{"formula": "tetragonal In2Ni4Sr", "sg": "I4/mcm, #140", "xc": "GGA-PBEsol", "density of states within about 0.4 eV of the Fermi energy [states/eV per atom]": 0.899, "isotropic shear modulus μ (Hill approximation) [GPa]": 30.25, "isotropic Young's modulus in the Voigt–Reuss–Hill (VRH) scheme [GPa]": 81.30, "second-order elastic constant C11 [GPa]": 128.6, "second-order elastic constant C12 [GPa]": 53.54, "second-order elastic constant C13 [GPa]": 66.36}
{"formula": "tetragonal Al4LaRhSi2", "sg": "P4/mmm, #123", "xc": "SOGGA11", "density of states within about 0.4 eV of the Fermi energy [states/eV per atom]": 0.312}
{"formula": "tetragonal GeNb2", "sg": "I4/mcm, #140", "case": "zirconium substitutional on niobium, 1-in-16 replacement", "xc": "GGA-PBEsol", "density of states within about 0.4 eV of the Fermi energy [states/eV per atom]": 0.702}
{"formula": "K3HfTa2O9", "sg": "P-3m1", "case": "neutral K vacancy (site 1 of 2), 45-atom cell", "xc": "r²SCAN", "density of states within about 0.4 eV of the Fermi energy [states/eV per atom]": 0.449}
{"formula": "monoclinic Mo5Si3", "sg": "C2/c, #15", "case": "hafnium substitutional on molybdenum (15-fold site), 1-in-20 replacement", "xc": "HSE", "density of states within about 0.4 eV of the Fermi energy [states/eV per atom]": 0.426}
{"formula": "triclinic Au10SrZn2", "sg": "P-1, #2", "case": "neutral gold-site vacancy (site 3 of 6), supercell of 26 atoms", "xc": "r²SCAN", "density of states within about 0.4 eV of the Fermi energy [states/eV per atom]": 0.282}
{"formula": "tetragonal Se5Sr4Y", "sg": "I4/m, #87", "case": "neutral selenium-site vacancy (next to 4 Sr and 2 Y), supercell of 30 atoms", "xc": "GGA-PBEsol", "density of states within about 0.4 eV of the Fermi energy [states/eV per atom]": 0.302}
{"formula": "rhombohedral Cu2IrSc4Zn", "sg": "R-3m, #166", "case": "neutral scandium-site vacancy (14-fold site), supercell of 32 atoms", "xc": "r²SCAN+SOC", "density of states within about 0.4 eV of the Fermi energy [states/eV per atom]": 0.627}
{"formula": "orthorhombic Ge2SiTi5", "sg": "Fmmm, #69", "xc": "DFT-LDA", "density of states within about 0.4 eV of the Fermi energy [states/eV per atom]": 1.087}
{"formula": "tetragonal B2CNi2Yb", "sg": "I4/mmm, #139", "case": "germanium substitutional on carbon, 1-in-5 replacement", "xc": "r²SCAN", "remark": "doubtful", "density of states within about 0.4 eV of the Fermi energy [states/eV per atom]": 1.499}
{"formula": "cubic GeInNa", "sg": "F-43m, #216", "case": "neutral germanium-site vacancy, supercell of 24 atoms", "xc": "GGA-PBEsol", "density of states within about 0.4 eV of the Fermi energy [states/eV per atom]": 0.164}
{"formula": "monoclinic CaPdPt8Sr2", "sg": "C2/m, #12", "case": "neutral interstitial strontium, supercell of 36 atoms", "xc": "HSE", "density of states within about 0.4 eV of the Fermi energy [states/eV per atom]": 0.457}